Computed values

* amorphous InGaZnO4 (cooled at 3 K/ps), O atom (bonded to 2 Ga and 2 Zn at 1.93 to 2.06 Å), defect-free, quenched sample 4: HSE06 on r2SCAN geometries (remark: such values missed their lab check; a learned potential made the glass) electric quadrupole coupling constant C_Q of the O-17 nucleus 3.18 MHz